| Compound | Symmetry | System | experiment | Functional | Remark | Result |
|---|---|---|---|---|---|---|
| yttrium niobate | P21, No. 4 | (100) surface, d_slab = 15.3 Å | bulk YNbO4 (C2/c): optical gap 4.3 eV (luminescence excitation spectrum) | DFT (PBE) | - | computed band gap 2.56 eV |
| Ga2CS | R3m, No. 160 | Cd_{Ga} (3-fold site), 1 out of 14 | - | DFT (PBE) | doubtful: the moment doesn't fit the electron count, so bands are partly filled on this k-mesh | total spin moment per cell 0.555 μB; largest single-site spin moment (m_max) 0.037 μB |
| HfSSe | P21/m, No. 11 | Te_{S}, 1 out of 8 | - | r2SCAN+D3(BJ) | - | energy of substitution 1.48 eV |
| GeSi3O8 | Immm, No. 71 | (001) surface, d_slab = 9.1 Å | - | PET-OMat-S+D3(BJ) (machine-learned potential) | - | γ_surf 1.50 J/m² |